DFT results

We ran LDA on Au2Cs3I (Immm) (remark: doubtful) and found that its directionally averaged hole effective mass (harmonic mean) is 0.783 m0.
When ZnCaAsF (P4/nmm) is calculated with r²SCAN (remark: doubtful), the directionally averaged hole effective mass (harmonic mean) is 0.393 m0.
When Li2SrS2 (P-3m1) is calculated with rev-vdW-DF2, the directionally averaged hole effective mass (harmonic mean) is 0.645 m0, the GH is 32.94 GPa, the Young's modulus E in the Hill approximation is 79.53 GPa, the elastic stiffness coefficient c11 is 83.87 GPa and the elastic stiffness coefficient c12 is 20.51 GPa.
We ran r²SCAN on Sn2Ge3Se2S3 (Cm) and found that its directionally averaged hole effective mass (harmonic mean) is 0.197 m0 and its highest zone-center phonon frequency of the computed cell is 259.4 1/cm.
We ran r²SCAN on Pb2SnO6 (C2/m) and found that its directionally averaged hole effective mass (harmonic mean) is 2.254 m0, its highest zone-center phonon frequency of the computed cell is 699.4 1/cm and its energy of mixing ΔE_mix (reference states: PbO2 and SnO2, both in space group C2/m) is 4.174 meV per atom.
We ran PBEsol on MnSbO2I (P21/m) (remark: not the ground state; doubtful) and found that its directionally averaged hole effective mass (harmonic mean) is 1.540 m0.
We ran PBEsol on LuSi2NbO8 (I-4) and found that its directionally averaged hole effective mass (harmonic mean) is 1.500 m0, its GH is 102.0 GPa, its Young's modulus E in the Hill approximation is 266.7 GPa, its elastic stiffness coefficient c11 is 425.2 GPa and its elastic stiffness coefficient c12 is 186.2 GPa.
We ran r²SCAN on ordered KBr0.75Cl0.25 (Imm2) and found that its directionally averaged hole effective mass (harmonic mean) is 1.873 m0, its highest zone-center phonon frequency of the computed cell is 145.6 1/cm and its energy of mixing ΔE_mix (reference states: KCl and KBr, both in space group P63/mmc) is 3.748 meV per atom.
We ran PBEsol+D3(BJ)-ATM on GaAlTe5 (I-4) and found that its directionally averaged hole effective mass (harmonic mean) is 0.253 m0, its GH is 25.34 GPa, its Young's modulus E in the Hill approximation is 60.31 GPa, its highest zone-center phonon frequency of the computed cell is 319.8 1/cm, its energy of mixing ΔE_mix (reference states: Ga2Te5 and Al2Te5, both in space group I4/m) is 0.985 meV per atom and its ν_VRH is 0.190.
We ran r2SCAN+D3(BJ) on TiZrHfSeS5 (Cm) and found that its directionally averaged hole effective mass (harmonic mean) is 0.314 m0 and its highest zone-center phonon frequency of the computed cell is 350.0 1/cm.
When SrRbCO3F (P-6m2) (fixed KSrCO3F cell) is calculated with MS2 (remark: doubtful), the directionally averaged hole effective mass (harmonic mean) is 2.000 m0.
We ran PBEsol on CsRbS (R-3m) (remark: doubtful) and found that its directionally averaged hole effective mass (harmonic mean) is 2.412 m0.
When BiAsO4 (Pbcn) is calculated with PBEsol+U (remark: doubtful), the directionally averaged hole effective mass (harmonic mean) is 0.782 m0.
When NbTl2NaSe4 (I-42m) is calculated with AM05 (remark: doubtful), the directionally averaged hole effective mass (harmonic mean) is 0.489 m0.
We ran r²SCAN on Sc2Se2Te (Immm) and found that its directionally averaged hole effective mass (harmonic mean) is 0.256 m0.
We ran r²SCAN on CaSn2Se3 (P-3m1) and found that its directionally averaged hole effective mass (harmonic mean) is 0.170 m0.
When K4H2O2BrCl (Pm) is calculated with PBEsol+D3(BJ) (remark: doubtful), the directionally averaged hole effective mass (harmonic mean) is 2.542 m0.
We ran r2SCAN+D3(BJ) on PtZrHfSe3STe2 (Cm) and found that its directionally averaged hole effective mass (harmonic mean) is 0.313 m0 and its highest zone-center phonon frequency of the computed cell is 370.9 1/cm.
We ran r²SCAN on ordered PbS0.75Se0.25 (Pmmm) (remark: doubtful) and found that its directionally averaged hole effective mass (harmonic mean) is 0.140 m0.
When Ta2SrPb3O9 (P63/m) is calculated with r2SCAN+rVV10, the directionally averaged hole effective mass (harmonic mean) is 1.018 m0.
We ran MVS on SrLiAs (P-6m2) and found that its directionally averaged hole effective mass (harmonic mean) is 0.545 m0.
We ran PBEsol on LiAgIn2S4 (I-4) and found that its directionally averaged hole effective mass (harmonic mean) is 0.453 m0, its GH is 16.04 GPa, its Young's modulus E in the Hill approximation is 43.36 GPa, its elastic stiffness coefficient c11 is 59.75 GPa and its elastic stiffness coefficient c12 is 41.56 GPa.
We ran PBEsol on Th2ZnMgN4 (Pmm2) and found that its directionally averaged hole effective mass (harmonic mean) is 1.342 m0, its GH is 51.51 GPa, its Young's modulus E in the Hill approximation is 133.6 GPa, its highest zone-center phonon frequency of the computed cell is 580.5 1/cm, its energy of mixing ΔE_mix (reference states: MgThN2 and ZnThN2, both in space group Pmmn) is -8.238 meV per atom and its ν_VRH is 0.297.
When Cs4AuI2Cl (P2/m) is calculated with PBEsol (remark: doubtful), the directionally averaged hole effective mass (harmonic mean) is 1.144 m0.
We ran PBEsol on Sr2CaAs2 (P-3m1) and found that its directionally averaged hole effective mass (harmonic mean) is 0.249 m0, its GH is 16.75 GPa, its Young's modulus E in the Hill approximation is 44.04 GPa, its elastic stiffness coefficient c11 is 64.35 GPa and its elastic stiffness coefficient c12 is 35.61 GPa.
When GaYRb2Br6 (R-3) is calculated with PBEsol (remark: doubtful), the directionally averaged hole effective mass (harmonic mean) is 0.744 m0.
We ran r²SCAN on NaGeSb (P3m1) (remark: doubtful: the gap is so narrow that the bands may be inverted) and found that its directionally averaged hole effective mass (harmonic mean) is 0.307 m0.
We ran PBEsol on ZnMg4S2SeTe2 (Cm) (remark: doubtful) and found that its directionally averaged hole effective mass (harmonic mean) is 0.634 m0.
We ran r2SCAN-L on TiSrN2 (I-42d) and found that its directionally averaged hole effective mass (harmonic mean) is 1.363 m0.
We ran mTASK on InCd2NaSe3S (Cm) and found that its directionally averaged hole effective mass (harmonic mean) is 0.606 m0.
When AlCsSbH (R3m) is calculated with r²SCAN (remark: doubtful), the directionally averaged hole effective mass (harmonic mean) is 0.286 m0.
We ran mBEEF on VCsOBr4 (C2) (remark: doubtful) and found that its directionally averaged hole effective mass (harmonic mean) is 3.775 m0.